With PBEsol, we obtain for InGa2Al2Sb5 [R3m] (+1.8% shear strain between [11-20] and [1-100]) a ΔE vs. the undeformed cell of 0.867 meV/atom and a shear stress τ of 0.520 GPa.
Calculations on MnFeAs [P4/nmm] (-1.5% uniaxial strain along [110]) with PET-OMat-S (machine-learned potential) yield a ΔE vs. the undeformed cell of 1.440 meV/atom and an axial stress under uniaxial loading (tensile positive) of -2.324 GPa.
With MACE-MPA-0 (machine-learned potential), we obtain for Co4Al3Fe [P4/mmm] (+2% biaxial strain in the (100) plane) a ΔE vs. the undeformed cell of 8.359 meV/atom and an avg. in-plane stress (+ = tension) of 5.658 GPa.
With revTPSS, we obtain for Fe3NiN [Pm-3m] (+1.5% uniaxial strain along [110]) (remark: doubtful: it includes the strain energy of another functional's geometry) a ΔE vs. the undeformed cell of 1.173 meV/atom.
With PBEsol, we obtain for InGaP₂ [Cm] (+1% biaxial strain in the (001) plane, other dimensions held) a ΔE vs. the undeformed cell of 2.254 meV/atom and an avg. in-plane stress (+ = tension) of 1.665 GPa.
Calculations on ZnTe [P6₃mc] (-2% biaxial strain in the (0001) plane) with PET-MAD-S 1.6+D3(BJ) (machine-learned potential) yield a ΔE vs. the undeformed cell of 7.704 meV/atom and an avg. in-plane stress (+ = tension) of -2.235 GPa.
Calculations on CdZnTe2 [P3m1] (+0.8% uniaxial strain along [1-100]) with bond-order (force field) yield a ΔE vs. the undeformed cell of 0.365 meV/atom and an axial stress under uniaxial loading (tensile positive) of 0.445 GPa.
Calculations on In2PAs [Cm] (+2% uniaxial strain along [100], other dimensions held) with GFN1-xTB (tight binding) yield a ΔE vs. the undeformed cell of 3.042 meV/atom and an axial stress under uniaxial loading (tensile positive) of 1.780 GPa.
With PET-OMat-S (machine-learned potential), we obtain for Hf₂Zr₃N₅ [C2/m] (-1.2% biaxial strain in the (010) plane) a ΔE vs. the undeformed cell of 4.996 meV/atom and an avg. in-plane stress (+ = tension) of -5.598 GPa.
With PET-OMat-S (machine-learned potential), we obtain for CrTiCN [Cm] (+1.2% uniaxial strain along [010]) a ΔE vs. the undeformed cell of 1.211 meV/atom and an axial stress under uniaxial loading (tensile positive) of 3.527 GPa.
With PBEsol, we obtain for Fe₆CoNi₅ [P4/mmm] (+3% biaxial strain in the (001) plane, other dimensions held) (remark: doubtful) a ΔE vs. the undeformed cell of 24.30 meV/atom.
With PET-OMAD-S (machine-learned potential), we obtain for TaW₄CN₄ [P6̄m2] (+2% biaxial strain in the (0001) plane) a ΔE vs. the undeformed cell of 14.44 meV/atom and an avg. in-plane stress (+ = tension) of 11.11 GPa.
Calculations on a 2D sheet of NbSe₂ (+1.2% biaxial strain in its plane) with MACE-MPA-0 (machine-learned potential) yield a ΔE vs. the undeformed cell of 2.864 meV/atom and a mean in-plane 2D stress (positive = tensile) of 1.079 N/m.
Calculations on Ru₃PtPdNi [Pmm2] (+2% biaxial strain in the (001) plane) with CHGNet 0.3.0 (machine-learned potential) yield a ΔE vs. the undeformed cell of 10.01 meV/atom and an avg. in-plane stress (+ = tension) of 5.590 GPa.
Calculations on Cd₅Hg₂SeTe₆ [Imm2] (+1% biaxial strain in the (001) plane) with PBE yield a ΔE vs. the undeformed cell of 0.740 meV/atom and an avg. in-plane stress (+ = tension) of 0.348 GPa.
With PET-OMAD-S (machine-learned potential), we obtain for Ga₃AlN₄ [P3m1] (+1.6% uniaxial strain along [0001]) a ΔE vs. the undeformed cell of 2.810 meV/atom and an axial stress under uniaxial loading (tensile positive) of 5.126 GPa.
With SevenNet-l3i5 (machine-learned potential), we obtain for anti-K2NiF4-type Ba₄As₂O (+2.4% biaxial strain in the (100) plane, other dimensions held) a ΔE vs. the undeformed cell of 8.852 meV/atom and an avg. in-plane stress (+ = tension) of 1.628 GPa.
Calculations on Cs₂SnGeBr₆ [P4/m] (+1.6% biaxial strain in the (100) plane) with SevenNet-l3i5 (machine-learned potential) yield a ΔE vs. the undeformed cell of 2.098 meV/atom and an avg. in-plane stress (+ = tension) of 0.533 GPa.
Calculations on HfV₄C₃ [P6₃/mmc] (+1% uniaxial strain along [0001]) with GFN1-xTB (tight binding) (remark: doubtful: it relaxed to a cell whose proportions differ from the given one's by over 8%) yield a ΔE vs. the undeformed cell of 0.818 meV/atom and an axial stress under uniaxial loading (tensile positive) of 2.060 GPa.
Calculations on Mn₃Se₂ [P4mm] (+2.25% shear strain between [100] and [001]) with WC (remark: doubtful) yield a ΔE vs. the undeformed cell of 0.664 meV/atom and a shear stress τ of 0.583 GPa.
With PBE, we obtain for anatase TiO₂ [I4₁/amd] (+3% shear strain between [110] and [001]) a ΔE vs. the undeformed cell of 1.174 meV/atom and a shear stress τ of 1.154 GPa.
Calculations on YTaO4 [P21] (+1.6% biaxial strain in the (001) plane) with PBE (remark: doubtful: it includes the strain energy of another functional's geometry) yield a ΔE vs. the undeformed cell of -1.952 meV/atom.
With PBEsol, we obtain for HfZr3O8 [I-42m] (+1% uniaxial strain along [110]) a ΔE vs. the undeformed cell of 0.761 meV/atom and an axial stress under uniaxial loading (tensile positive) of 2.301 GPa.
With PET-OMAD-S (machine-learned potential), we obtain for LuTaO₄ [P2/c] (+3% biaxial strain in the (001) plane) a ΔE vs. the undeformed cell of 12.53 meV/atom and an avg. in-plane stress (+ = tension) of 4.604 GPa.